crystal, symmetry, case, method, remark, result
Rh, Fm-3m, "randomly placed Nb atoms on Rh sites, 5.8 per 100 lattice sites", PBEsol, -, shortest Nb–Nb distance 2.90 Å; minimum Nb–Rh nearest-neighbor distance 2.57 Å; shortest Rh–Rh distance 2.60 Å
amorphous Al2O3 on amorphous InGaZnO4, -, "added N atom (bonded to 1 N at 1.56 Å, 1 Al at 1.84 Å and 1 In at 2.09 Å; 0.2 Å into the amorphous Al2O3 from the interface) at an O vacancy with 2 N in place of 2 O beside it (charge +2; 0.6 Å into the amorphous Al2O3 from the interface) in a stack", PBEsol ΔSCF on HSE06 geometries, atoms' shifts narrowly missed their lab check; one small model of the interface; includes a wider rearrangement of the stack; an unsure alignment; atoms move off their sites, "core-level N 1s binding energy (on a scale that puts the mean O 1s line of the amorphous Al2O3 at 531 eV, calibrated to one measured line of each element) 397.98 eV"
BCl3 precursor or reactant on an unpassivated monoclinic ZrO2(001) surface, -, "coverage 0.93 per nm², intact", r2SCAN+rVV10, "the surface is metastable, as it has a lower form; at best metastable, as a reacted form is lower in r2SCAN+rVV10; a bond of the surface opens", E_def(surface) 1.59 eV; adsorbate distortion energy 2.85 eV; interaction energy of the strained adsorbate and surface in the distortion/interaction analysis -7.51 eV; nonlocal vdW term of the adsorption energy -0.46 eV; zero-point energy change upon adsorption (ΔZPE) 0.03 eV; highest adsorbate harmonic frequency 1157 cm-1
surface obtained by adding 7.1 Cl atoms per nm² to bare W(110), -, "recoil ejection of WCl2 from the surface, kick along the outward normal to the group WCl2 as a whole with ligands that it shared with its neighbours, which has 10 W-W and 4 Cl-W bonds to the surface and whose W lies 1.93 Å below the highest atom, 0.85 nm² cell at 0 K, one trajectory after a recoil of 11.87 eV", r2SCAN molecular dynamics, -, restoring force on the WCl2 group at t = 207.97 fs 1.14 eV/Å; restoring force on the WCl2 group at t = 283.88 fs 0.39 eV/Å
amorphous In-Ga-Zn-O (In:Ga:Zn = 2:1:1), -, "Zn atom (neighbours O at 1.90, 1.97 and 2.02 Å; H at 1.64 Å; nearest metal Zn at 2.72 Å; 1.64 Å from the defect) at an O vacancy with one H 2.3 Å away (charge -1; as H on metal; the missing O was bonded to 1 In, 1 Ga and 1 Zn; the metals nearest to the vacant site are Ga at 1.6 Å, In at 1.8 Å, Zn at 2.6 Å, Zn at 2.9 Å and Ga at 3.4 Å)", LAK on r2SCAN geometries, "such values missed their lab check; a learned potential made the glass; metals trap two of the electrons, and in HSE06 such forms are almost never as stable as charge +1; the sign means little, as η is near 1", ⁶⁷Zn quadrupole coupling constant (C_Q) -19.2 MHz; ηQ 0.91
H at an O vacancy near the interface of SiO2 with Si-strained Si0.5Ge0.5(001), -, 0.3 Å into the Si0.5Ge0.5 from interface 1, HISS, one site in one model; shallow levels aren't counted, thermodynamically stable charge state for EF at the Si0.5Ge0.5 valence band maximum 1 e; thermodynamically stable charge state at EF = E_CBM in Si0.5Ge0.5 -1 e
adsorbate-free α-quartz SiO2(0001) terminated by siloxane bridges, -, "etch step (*O)3SiF + H2O(g) → (*O)2SiF(OH) + *OH (H2O breaking the Si-O back bond; once the site has reacted with 1 HF), 1.44 nm² cell", transition-state theory on HSE06-D3(BJ)//r2SCAN+rVV10 with a CCSD(T) cluster correction, r2SCAN+rVV10 missed its lab check on barriers, "log₁₀[r(1 Torr, 25 °C)/s⁻¹] for reaction from the gas phase (r per free site) -19.1; log₁₀[r(1 Torr, 250 °C)/s⁻¹] for reaction from the gas phase (r per free site) -10.0; log₁₀[r(1 Torr, 600 °C)/s⁻¹] for reaction from the gas phase (r per free site) -5.1; log10 of the elementary-step rate constant in s⁻¹ from the adsorbed state at T = 25 °C -13.0; log10 of the elementary-step rate constant in s⁻¹ from the adsorbed state at T = 250 °C -2.7"
amorphous In-Ga-Zn-O (In:Ga:Zn = 1:2:1), -, "O atom (bonded to 3 Ga; 3.35 Å from the defect) at interstitial H (charge -1; as a hydroxyl; nearest metals Zn at 2.3 Å, Zn at 2.4 Å, Ga at 2.6 Å, Zn at 2.8 Å and Ga at 3.1 Å)", HSE06 on r2SCAN geometries, "such values missed their lab check; a learned potential made the glass; metals trap two of the electrons, and in HSE06 such forms are almost never as stable as charge +1", C_Q(¹⁷O) 6.01 MHz
free-standing (010) slab of polar orthorhombic (Pca21) Hf0.5Zr0.5O2 with 6 cation layers, -, "polar axis c, Hf and Zr in alternate planes, 2×1 cell, bare, doped with 2 La for Hf and 1 O vacancy per 53 Å² cell, dopants in the outermost cation layer", r2SCAN+rVV10, not checked against measurements; includes a lasting rearrangement of the host, energy to incorporate lanthanum from hexagonal La2O3 while expelling monoclinic HfO2 -0.670 eV per La; change in the vacuum level difference across the slab relative to the undoped slab (surface closer to the dopants minus surface farther away) -2.21 eV
"hydroxylated α-Al2O3(1-102), with 4.1 terminal OH and 4.1 bridging OH per nm²", -, "C atom (in C3H9Si; bonded to 3 H and Si; one of 3 alike) of reacted SiMe3Cl (split into C3H9Si (on O) and Cl (on Al)), coverage 0.82 per nm²", HSE06 ΔSCF on r2SCAN+rVV10 geometries, not checked against measurements; other products may be lower, shift of the carbon 1s binding energy from that of carbon bonded to 3 H and one Si in trimethylsilyl chloride vapour -0.67 eV
a 4-atom Pd cluster on monolayer 1T-SnS2, -, "lowest form found, unreacted with the surface", r2SCAN+rVV10, this method missed its lab check; rests on an intact structure that is metastable against reacting with the surface; the flat form isn't level, "energy per atom to break the cluster up completely into isolated adatoms on the surface -0.27 eV; energy cost of splitting off one atom as an isolated adatom -0.18 eV; per-atom atomization energy of the supported cluster, to free atoms and the bare surface 3.32 eV; dissociation energy into adsorbed 2-atom and 2-atom clusters 0.18 eV"
ordered In0.75Al0.25As, "P-43m, No. 215", "Mn-for-In substitution, an ordered alloy", DD-RSH-CAM, "not converged with the cell's size; spin-orbit coupling matters here, and is left out; may be too deep; less sure for a partly filled d or f shell; this method missed its lab check", trap level Et − Ev (0/-) 0.06 eV; trap depth Ec − Et (0/-) 1.09 eV
ruthenium aluminide (RuAl), "Pm-3m, No. 221", defect formed when N substituted on the Al site rearranges, RPBE + defect scattering theory, not checked against measurements; a host atom left its site as it relaxed, "residual resistivity increase per at.% of defects, dilute limit 16.0 μΩ cm per at.%"
"aqueous reaction in which water, helped by H3PO4, cleaves the Si-O bond of SiF3-OGe(OH)3, a model cluster of the oxide of SiGe", -, "3 further explicit waters, etchant at 1 mol/L, associative path", LC-ωPBE-D3(BJ)/SMD//B3LYP-D4, this method missed its lab check, G(product complex) − G(separated reactants) at 25 °C 29.0 kJ mol⁻¹
4H-SiC(11-20) with 14.9 HCl nm⁻² adsorbed on the initially clean surface, -, 1.07 nm² cell, r2SCAN+rVV10, "a rebuilt layer, which a real surface needn't reach; from a provisional projection", "back-bond strength as mean ICOHP before modification, C–Si bonds that stay intact at surface C bonding to 1 added H -7.80 eV; back-bond strength as mean ICOHP after modification, intact C–Si bonds of surface C bonded to 1 added H -7.30 eV"
ZrSiO4, I41/amd, "N on O's site, charge +2, spin 1/2, about C1 symmetry, nucleus: Zr with 7 O at 2.02 to 2.45 Å and 1 N at 2.21 Å, 2.21 Å from the atom with the most spin", DD-PBE0 on HSE06 geometries, "a lower, rearranged state exists; the isotropic part lacks core polarization", ⁹¹Zr anisotropic hyperfine coupling constant b (A∥ = a + 2b) -0.71 MHz